Compound; Space group; System; Theory; Result
sphalerite (ZnS); -; -; DFT (PBEsol); energy relative to the P63mc (form 1) structure -1.41 meV/atom
orthorhombic CoCuGe2; Pnnm; -; DFT (PBEsol); density of states within about 0.2 eV of the Fermi level 0.529 states/eV per atom
tetragonal AgCu; P4/mmm; -; MS2; formation energy 0.1 eV/atom
monoclinic Ni3Sn2Sb2; Cm; -2.4% biaxial strain in the (001) plane; DFT (PBEsol); "lattice constant a 11.83 Å; lattice constant b 3.934 Å; lattice constant c 5.371 Å; density 8.979 g/cm³; mean distance to the nearest neighbour 2.534 Å; shortest distance from Ni to its first shell of neighbours 2.465 Å"
Ta3AlC2; P63/mmc; -2% biaxial strain in the (0001) plane; RPBE; density of states within about 0.4 eV of the Fermi level 0.158 states/eV per atom
GeSiCSn; Pmm2; -; DFT (PBEsol); volume 18 Å³/atom
cubic PbCaHfSnO6; F-43m; -; SevenNet-0 (machine-learned potential); volume 14 Å³/atom
tetragonal Cu3Ag3Sn2; P4mm; -1.5% biaxial strain in the (001) plane; r2SCAN+D3(BJ)-ATM; density of states within about 0.2 eV of the Fermi level 0.269 states/eV per atom